DFT results

rhombohedral Cu3Sr (R-3m, #166) | DFT (r2SCAN) | electrical resistivity at 300 K: 8.7 micro-ohm cm
tetragonal HfRu2Si2 (I4/mmm, #139), at the lattice parameters of HfNi2Si2 | DFT (PBEsol) | electrical resistivity at 300 K: 15.0 micro-ohm cm
orthorhombic Al4Pd2Zn (Cmmm, #65) | DFT (PBEsol) | electrical resistivity at 300 K: 11.9 micro-ohm cm
tetragonal GaRhV (I4mm, #107) | DFT (PBEsol) | electrical resistivity at 300 K: 42.0 micro-ohm cm
tetragonal PdPt2Sn (P4/mmm, #123) | DFT (r2SCAN) | electrical resistivity at 300 K: 34.3 micro-ohm cm
ScZrP (P4/nmm) | DFT (r2SCAN) | electrical resistivity at 300 K: 52.6 micro-ohm cm
tetragonal Ge2HfNi2 (I4/mmm, #139) | DFT (r2SCAN) | electrical resistivity at 300 K: 19.7 micro-ohm cm
tetragonal Ge2LaNiRu (I-4m2, #119) | DFT (PBEsol) | electrical resistivity at 300 K: 21.4 micro-ohm cm
hexagonal B2Hf | DFT (PBEsol) | electrical resistivity at 300 K: 4.7 micro-ohm cm; vs experiment: resistivity = 10 μΩ cm
MnP-type GeNi, -1.5% axial strain in the [010] direction | DFT (r2SCAN) | electrical resistivity at 300 K: 11.2 micro-ohm cm; vs experiment: GeNi (Pnma): resistivity = 16 μΩ cm (film, germanide formed on Ge at 300-500 C)
orthorhombic Al5Ti3 (Cmmm, #65) | DFT (PBEsol) | electrical resistivity at 300 K: 23.9 micro-ohm cm
hexagonal CuLa2Si3 (P-6m2, #187) | DFT (PBEsol) | electrical resistivity at 300 K: 41.8 micro-ohm cm
rhombohedral CNi3 | DFT (PBEsol) | electrical resistivity at 300 K: 26.1 micro-ohm cm
ZrNbTiN3 (P6322) | DFT (PBEsol) | electrical resistivity at 300 K: 34.4 micro-ohm cm
Zr6RhNi (Pm-3), on the lattice of Nb6RhNi | DFT (PBEsol) | electrical resistivity at 300 K: 49.4 micro-ohm cm
tetragonal GaIn2Zr (P4/mmm, #123) | DFT (PBEsol) | electrical resistivity at 300 K: 18.0 micro-ohm cm